First-principles data

Calculations on orthorhombic Sc<sub>2</sub>S<sub>2</sub>Se [Immm] with PBEsol yield a speed of sound (shear waves, polycrystal) of 3.208 km s⁻¹ and a θ<sub>D</sub>^el of 378.1 K.
With PBEsol, we obtain for orthorhombic ordered Mg<sub>0.25</sub>Zn<sub>0.75</sub>Te<sub>0.75</sub>Se<sub>0.25</sub> [Amm2] a speed of sound (shear waves, polycrystal) of 1.953 km s⁻¹ and a θ<sub>D</sub>^el of 215.1 K.
Calculations on AlB4N5 [I-4] with PBEsol yield a speed of sound (shear waves, polycrystal) of 8.777 km s⁻¹ and a θ<sub>D</sub>^el of 1529 K.
With MACE-MPA-0 (machine-learned potential), we obtain for orthorhombic Mo<sub>3</sub>Nb<sub>6</sub>ZrHf<sub>2</sub> [Cmmm] a speed of sound (shear waves, polycrystal) of 1.811 km s⁻¹ and a θ<sub>D</sub>^el of 231.4 K.
With PBEsol, we obtain for orthorhombic ZnHgBeTe<sub>3</sub> [Imm2] a speed of sound (shear waves, polycrystal) of 1.867 km s⁻¹ and a θ<sub>D</sub>^el of 205.0 K.
With PBEsol, we obtain for tetragonal Sn<sub>2</sub>Ni<sub>2</sub>CaO<sub>7</sub> [I4/mmm] (remark: not the ground state) a speed of sound (shear waves, polycrystal) of 3.116 km s⁻¹ and a θ<sub>D</sub>^el of 459.0 K.
With PET-MAD-S 1.6 (machine-learned potential), we obtain for Ba4Ra2As3I3 [P-1] a speed of sound (shear waves, polycrystal) of 1.450 km s⁻¹ and a θ<sub>D</sub>^el of 137.1 K.
Calculations on rhombohedral Mo<sub>3</sub>CrTi<sub>2</sub> [R-3m] with MACE-MPA-0 (machine-learned potential) yield a speed of sound (shear waves, polycrystal) of 2.890 km s⁻¹ and a θ<sub>D</sub>^el of 384.7 K.
Calculations on rhombohedral CrMgBr<sub>6</sub> [R-3] with PBEsol yield a speed of sound (shear waves, polycrystal) of 1.968 km s⁻¹ and a θ<sub>D</sub>^el of 223.3 K.
When Nb (Im-3m) is measured, the transverse speed of sound is 2090 m/s and the Debye temperature is 277 K (from elastic constants, T to 0 K). Calculations on cubic Nb [Fd-3m] with r2SCAN yield a speed of sound (shear waves, polycrystal) of 2.427 km s⁻¹ and a θ<sub>D</sub>^el of 307.1 K.
Calculations on rhombohedral LiRh<sub>3</sub>Ca<sub>2</sub> [R-3m] with PBEsol yield a speed of sound (shear waves, polycrystal) of 2.248 km s⁻¹ and a θ<sub>D</sub>^el of 290.8 K.
With SevenNet-0 (machine-learned potential), we obtain for SrCo3AlGa [P63/mmc] a speed of sound (shear waves, polycrystal) of 2.932 km s⁻¹ and a θ<sub>D</sub>^el of 386.5 K.
Calculations on tetragonal ordered Zr<sub>0.5</sub>Ti<sub>0.5</sub>Au<sub>4</sub> [P4/m] with PET-OMAD-S (machine-learned potential) yield a speed of sound (shear waves, polycrystal) of 1.631 km s⁻¹ and a θ<sub>D</sub>^el of 213.2 K.
With PBEsol, we obtain for ZnHgSe2 [Cm] a speed of sound (shear waves, polycrystal) of 1.666 km s⁻¹ and a θ<sub>D</sub>^el of 189.6 K.
With PBEsol, we obtain for Mg2AsN3 [Cmc21] a speed of sound (shear waves, polycrystal) of 4.302 km s⁻¹ and a θ<sub>D</sub>^el of 622.6 K.
With HSE06, we obtain for WMoRhRu [Pmmm] a speed of sound (shear waves, polycrystal) of 3.478 km s⁻¹ and a θ<sub>D</sub>^el of 474.4 K.